## Rb2LiRhBr6 (10-10) (P-3m1, No. 164), 12.6 Å thick film
DFT-PBEsol results
ionisation energy: 5.2 eV

## Pb2PdCl6 (P21/c), (001) surface, 12.1 Å film
r²SCAN+rVV10 results
ionisation energy: 6.6 eV

## RbNa2Bi (010) (Pmmn, No. 59), 10.8 Å thick film
HISS results
ionisation energy: 3.0 eV

## BiSbSe3, sheet
HSE06@PBE results
ionisation energy: 6.0 eV

## SrTiN2, (100) film, thickness ~10 Å, Ge replacing the outermost Ti atoms
mTASK results
ionisation energy: 3.5 eV

## CdHg4S2Se3 (Imm2), (010) surface, 8.5 Å film
DFT-r2SCAN results
ionisation energy: 5.7 eV

## Pb2STe (001) (C2/m, No. 12), 21.5 Å thick film
DFT-r2SCAN results
ionisation energy: 4.2 eV

## BaYNO (100) (Pca21, No. 29), 3.6 Å thick film
mBEEF results
ionisation energy: 2.7 eV

## SrAs (11-20) (P-6m2, No. 187), 12.0 Å thick film
DFT-HSE06 results
remark: doubtful: this k-mesh is coarse for a metal
ionisation energy: 2.8 eV

## Pb3Sn2S4Se (I4mm), (100) surface, 8.3 Å film
HISS results
ionisation energy: 4.7 eV

## Zr3S5Te (P31m, No. 157), sheet, 2-layer slab
HSE06+D3 results
ionisation energy: 6.4 eV

## Ba2BiNbO6 (010) (C2/m, No. 12), 6.0 Å thick film
DFT-HSE06 results
ionisation energy: 6.3 eV

## CaMnCl6, neutral Mn-on-Cl antisite in a sheet, 32-atom cell
WC results
remark: doubtful: a label or description may not fit the structure that was computed
ionisation energy: 6.3 eV

## CdHgS2 (Pna21), (100) surface, 14.3 Å film
DFT (LDA) results
ionisation energy: 5.9 eV

## NaPdO6I (P312), (11-20) surface, 7.7 Å film
DFT-r2SCAN results
ionisation energy: 6.7 eV

## MgCd2HgTe4, (11-20) film, about 9 Å thick, with Se for the outermost Te
DFT-r2SCAN results
ionisation energy: 5.7 eV